First-principles data

Nb<sub>4</sub>C<sub>3</sub>S<sub>2</sub> (#164) by vdW-DF3-opt2 -> volume per atom 14 Å3/atom
CoNi3Si8 (Pm-3m), (111) surface, no spin by DFT-r2SCAN -> work function Φ 4.8 eV